Calculated properties

rhombohedral AuCu2Sn3(11-20) surface in No. 148, 10.9 Å thick by DFT (r2SCAN) -> ⟨dNN⟩ 2.601 angstrom, slab thickness between the outermost nuclei 9.476 angstrom, minimum interatomic distance 2.519 angstrom
trigonal TaTi2O6(11-20) surface in No. 162, 7.4 Å thick by DFT (r2SCAN) -> electron work function 4.49 eV
Ga4Al6P2Sb3As5 in C2 by MACE-MPA-0 (machine-learned potential) -> E_f -0.34 eV/atom
tetragonal HfTi2C2N in No. 107, neutral C vacancy (VC) (next to 4 Hf and 2 Ti), 30 atoms per supercell by DFT-PBEsol -> density of electronic states g(E) within roughly 0.4 eV on either side of the Fermi level 0.265 states/eV per atom
orthorhombic Ag4Cu(110) surface in No. 47, 4.5 Å thick by hybrid DFT (HSE06) -> calculated electronic band gap 0.00 eV
GaCl in C2/m, neutral Cl-on-Ga antisite, 32-atom cell by B3LYP -> largest single-site spin moment (m_max) 0.136 μB
La5Ge2Te in Fmmm by BEEF-vdW -> density of electronic states g(E) within roughly 0.4 eV on either side of the Fermi level 1.186 states/eV per atom
monoclinic W3MoGe2Si6 in No. 6 by DFT (r2SCAN) -> lattice parameter along the a axis 4.564 angstrom, length of lattice vector b 4.584 angstrom, c lattice constant 7.933 angstrom
AuAsTe in C2/m, (100) surface, 22.9 Å film by DFT-PBEsol -> density of electronic states g(E) within roughly 0.2 eV on either side of the Fermi level 0.234 states/eV per atom
Ti2RuNiGe2 in Pmn21, (100) surface, 5.7 Å film by HSE03 (remark: doubtful: the cells may differ in a second way, such as a distortion that only some of them made, so their differences needn't come from the stated change) -> electron work function 4.47 eV
cubic CuAuSn in No. 216 by DFT (r2SCAN) -> density of electronic states g(E) within roughly 0.2 eV on either side of the Fermi level 0.331 states/eV per atom, avg. Fermi velocity vF 12.50 10⁵ m/s
Ni2As in Fm-3m, (111) surface, 15.6 Å film by BLYP (remark: doubtful: it includes the strain energy of another functional's geometry) -> surface energy per unit area 0.64 J/m²